First-principles data

Compound  Space group  Method  Result
C19H14Cl2O2  P-1  r2SCAN+rVV10  carbon 2p occupation number per atom 2.7; occupied C 2p band center relative to the valence band maximum -4.88 eV; hydrogen 1s occupation number per atom 0.7; occupied H 1s band center relative to the valence band maximum -6.17 eV; oxygen 2p occupation number per atom 4.2; occupied O 2p band center relative to the valence band maximum -4.91 eV
Ta4GaC3  P63/mmc  DFT-r2SCAN  tantalum 5d occupation number per atom 3.8; occupied Ta 5d band center relative to the Fermi level -4.48 eV; gallium 4s occupation number per atom 1.1; occupied Ga 4s band center relative to the Fermi level -7.08 eV; gallium 4p occupation number per atom 2.2; occupied Ga 4p band center relative to the Fermi level -3.72 eV
BaLaInO4 (barium lanthanum indate)  Pca21  DFT-r2SCAN  barium 5p occupation number per atom 5.8; occupied Ba 5p band center relative to the valence band maximum -10.44 eV; lanthanum 5d occupation number per atom 1.2; occupied La 5d band center relative to the valence band maximum -1.92 eV; lanthanum 4f occupation number per atom 0.2; occupied La 4f band center relative to the valence band maximum -1.23 eV
Cs2NaSnSb2  Ibam  r2SCAN+rVV10  cesium 5p occupation number per atom 6.0; occupied Cs 5p band center relative to the Fermi level -10.23 eV; tin 5s occupation number per atom 1.7; occupied Sn 5s band center relative to the Fermi level -7.12 eV; tin 5p occupation number per atom 2.3; antimony 5s occupation number per atom 1.7
Ta6Co16Si7 G phase  -  DFT-r2SCAN  tantalum 5d occupation number per atom 4.0; occupied Ta 5d band center relative to the Fermi level -2.90 eV; cobalt 3d occupation number per atom 7.9; occupied Co 3d band center relative to the Fermi level -2.43 eV; silicon 3p occupation number per atom 3.1; occupied Si 3p band center relative to the Fermi level -4.78 eV
AgCu4(AsO4)3  C2/c  r2SCAN+U  silver 4d occupation number per atom 9.9; occupied Ag 4d band center relative to the valence band maximum -1.01 eV; copper 3d occupation number per atom 9.2; occupied Cu 3d band center relative to the valence band maximum -3.80 eV; arsenic 4s occupation number per atom 0.5; occupied As 4s band center relative to the valence band maximum -9.60 eV
SrLaMnFeO6  Cm  r2SCAN+U  lanthanum 5d occupation number per atom 1.1; occupied La 5d band center relative to the valence band maximum -3.04 eV; lanthanum 4f occupation number per atom 0.2; occupied La 4f band center relative to the valence band maximum -2.14 eV; manganese 3d occupation number per atom 4.8; occupied Mn 3d band center relative to the valence band maximum -4.09 eV
La3Rh2Cu2Ge2Si2  Immm  DFT-r2SCAN  silicon 3p occupation number per atom 2.8; occupied Si 3p band center relative to the Fermi level -3.54 eV
Na3U2TiS6  C2/m  DFT-r2SCAN  uranium 6d occupation number per atom 2.3; uranium 5f occupation number per atom 3.0; occupied U 5f band center relative to the Fermi level -0.95 eV; titanium 3d occupation number per atom 2.7; occupied Ti 3d band center relative to the Fermi level -1.96 eV; sulfur 3p occupation number per atom 4.7
Rh2Si  Pnma  DFT-r2SCAN  rhodium 4d occupation number per atom 8.4; occupied Rh 4d band center relative to the Fermi level -3.03 eV; silicon 3p occupation number per atom 2.6; occupied Si 3p band center relative to the Fermi level -4.75 eV
Pb4Bi2Te2Se5  R-3m  r2SCAN+rVV10  tellurium 5s occupation number per atom 1.9; occupied Te 5s band center relative to the valence band maximum -10.76 eV; tellurium 5p occupation number per atom 4.3; occupied Te 5p band center relative to the valence band maximum -2.28 eV; selenium 4p occupation number per atom 4.6; occupied Se 4p band center relative to the valence band maximum -2.48 eV
LaPd2Ag3  P6/mmm  DFT-r2SCAN  lanthanum 5d occupation number per atom 1.9; occupied La 5d band center relative to the Fermi level -2.74 eV; lanthanum 4f occupation number per atom 0.2; occupied La 4f band center relative to the Fermi level -2.34 eV; palladium 4d occupation number per atom 9.4; occupied Pd 4d band center relative to the Fermi level -2.71 eV
C10H7BrN2O2  P-1  r2SCAN+rVV10  carbon 2p occupation number per atom 2.6; occupied C 2p band center relative to the valence band maximum -5.72 eV; hydrogen 1s occupation number per atom 0.7; occupied H 1s band center relative to the valence band maximum -7.00 eV; oxygen 2p occupation number per atom 4.4; occupied O 2p band center relative to the valence band maximum -5.11 eV
CeEuPt2Ge4  Amm2  DFT-r2SCAN  europium 4f occupation number per atom 6.8; occupied Eu 4f band center relative to the Fermi level -0.37 eV; platinum 5d occupation number per atom 8.9; occupied Pt 5d band center relative to the Fermi level -4.17 eV; germanium 4s occupation number per atom 1.4; occupied Ge 4s band center relative to the Fermi level -8.96 eV
Ba3SrPt3  R-3  DFT-r2SCAN  barium 5p occupation number per atom 6.0; occupied Ba 5p band center relative to the Fermi level -13.86 eV; platinum 5d occupation number per atom 9.5; occupied Pt 5d band center relative to the Fermi level -2.60 eV
Nd3FeGaS7  P63  DFT-r2SCAN  neodymium 5d occupation number per atom 1.8; iron 3d occupation number per atom 6.4; occupied Fe 3d band center relative to the valence band maximum -3.24 eV; gallium 4s occupation number per atom 0.9; occupied Ga 4s band center relative to the valence band maximum -8.59 eV; gallium 4p occupation number per atom 1.7
La2RhPd3Ge4  P-4m2  DFT-r2SCAN  lanthanum 5d occupation number per atom 2.1; occupied La 5d band center relative to the Fermi level -2.60 eV; lanthanum 4f occupation number per atom 0.2; occupied La 4f band center relative to the Fermi level -2.01 eV; rhodium 4d occupation number per atom 8.4; occupied Rh 4d band center relative to the Fermi level -2.64 eV
Hf3IrAl3Ge2  P-62m  DFT-r2SCAN  hafnium 5d occupation number per atom 3.1; occupied Hf 5d band center relative to the Fermi level -2.95 eV; iridium 5d occupation number per atom 8.1; occupied Ir 5d band center relative to the Fermi level -4.01 eV; aluminum 3p occupation number per atom 2.2; occupied Al 3p band center relative to the Fermi level -4.62 eV
Ag3GeSe2S2  C2  DFT-r2SCAN  silver 4d occupation number per atom 9.8; occupied Ag 4d band center relative to the Fermi level -3.45 eV; germanium 4s occupation number per atom 1.3; occupied Ge 4s band center relative to the Fermi level -10.05 eV; germanium 4p occupation number per atom 2.2; selenium 4p occupation number per atom 4.6
MoRh4Pt4  P1  DFT-r2SCAN  molybdenum 4d occupation number per atom 5.0; occupied Mo 4d band center relative to the Fermi level -3.36 eV; rhodium 4d occupation number per atom 8.2; occupied Rh 4d band center relative to the Fermi level -2.88 eV; platinum 5d occupation number per atom 8.8; occupied Pt 5d band center relative to the Fermi level -3.90 eV
Pm2TeS2  P-3m1  r2SCAN+rVV10  promethium 5d occupation number per atom 1.8; tellurium 5s occupation number per atom 1.7; occupied Te 5s band center relative to the valence band maximum -10.15 eV; tellurium 5p occupation number per atom 4.7; occupied Te 5p band center relative to the valence band maximum -1.63 eV; sulfur 3p occupation number per atom 4.7
La2Ru2Ga2B  C2/m  DFT-r2SCAN  gallium 4s occupation number per atom 1.1; occupied Ga 4s band center relative to the Fermi level -6.45 eV; gallium 4p occupation number per atom 2.1; occupied Ga 4p band center relative to the Fermi level -2.14 eV; boron 2p occupation number per atom 2.1; occupied B 2p band center relative to the Fermi level -2.86 eV
Pd4PtIn  Cmmm  DFT-r2SCAN  palladium 4d occupation number per atom 9.3; occupied Pd 4d band center relative to the Fermi level -2.53 eV; platinum 5d occupation number per atom 9.0; occupied Pt 5d band center relative to the Fermi level -2.86 eV; indium 5s occupation number per atom 1.1; occupied In 5s band center relative to the Fermi level -6.55 eV
BaMg4In8  I4/mmm  DFT-r2SCAN  barium 5p occupation number per atom 6.0; occupied Ba 5p band center relative to the Fermi level -14.12 eV; indium 5s occupation number per atom 1.4; occupied In 5s band center relative to the Fermi level -5.18 eV; indium 5p occupation number per atom 2.4; occupied In 5p band center relative to the Fermi level -2.98 eV
YMgPt4  F-43m  DFT-r2SCAN  yttrium 4d occupation number per atom 2.2; occupied Y 4d band center relative to the Fermi level -3.06 eV; platinum 5d occupation number per atom 9.0; occupied Pt 5d band center relative to the Fermi level -3.53 eV
tau-Co20Al3B6  -  DFT-r2SCAN  cobalt 3d occupation number per atom 7.8; occupied Co 3d band center relative to the Fermi level -2.37 eV; aluminum 3p occupation number per atom 2.5; occupied Al 3p band center relative to the Fermi level -4.03 eV; boron 2p occupation number per atom 2.8; occupied B 2p band center relative to the Fermi level -4.58 eV
Ba5Sb2O9(O2)  C2/c  DFT-r2SCAN  oxygen 2p occupation number per atom 5.1; occupied O 2p band center relative to the valence band maximum -2.56 eV
Ca3Zn8In  R3m  DFT-r2SCAN  zinc 3d occupation number per atom 10; occupied Zn 3d band center relative to the Fermi level -7.55 eV; indium 5s occupation number per atom 1.7; occupied In 5s band center relative to the Fermi level -5.51 eV; indium 5p occupation number per atom 3.3; occupied In 5p band center relative to the Fermi level -2.91 eV
TiNiP  P-62m  DFT-r2SCAN  titanium 3d occupation number per atom 3.1; occupied Ti 3d band center relative to the Fermi level -2.63 eV; nickel 3d occupation number per atom 8.8; occupied Ni 3d band center relative to the Fermi level -2.75 eV; phosphorus 3p occupation number per atom 3.9; occupied P 3p band center relative to the Fermi level -5.33 eV
Ag3As2Se4  C2/c  DFT-r2SCAN  silver 4d occupation number per atom 9.8; occupied Ag 4d band center relative to the Fermi level -4.00 eV; arsenic 4s occupation number per atom 1.8; occupied As 4s band center relative to the Fermi level -10.96 eV; arsenic 4p occupation number per atom 3.0; selenium 4p occupation number per atom 4.5
V12FePt3  Pmmm  DFT-r2SCAN  vanadium 3d occupation number per atom 4.0; occupied V 3d band center relative to the Fermi level -1.88 eV; iron 3d occupation number per atom 6.7; occupied Fe 3d band center relative to the Fermi level -2.56 eV; platinum 5d occupation number per atom 8.7; occupied Pt 5d band center relative to the Fermi level -5.00 eV
BaLaIn  P4/nmm  DFT-r2SCAN  barium 5p occupation number per atom 5.9; occupied Ba 5p band center relative to the Fermi level -14.33 eV; lanthanum 5d occupation number per atom 2.2; occupied La 5d band center relative to the Fermi level -1.23 eV; lanthanum 4f occupation number per atom 0.1; occupied La 4f band center relative to the Fermi level -0.61 eV